Within hybrid DFT (HSE06), BGaAl3As5 (space group Imm2) is found to have a calculated VBM–CBM gap of 1.6 eV.